DFT results

formula; symmetry; functional; electrons per atom (filled shells, N 2p); band centre from the valence band top (filled shells, N 2p) [eV]; electrons per atom (filled shells, H 1s); band centre from the valence band top (filled shells, H 1s) [eV]; electrons per atom (filled shells, Zn 3d); band centre from the valence band top (filled shells, Zn 3d) [eV]
C22H28N6O8Zn; P-1; r²SCAN+rVV10; 3.4; -4.52; 0.6; -5.88; 10; -3.93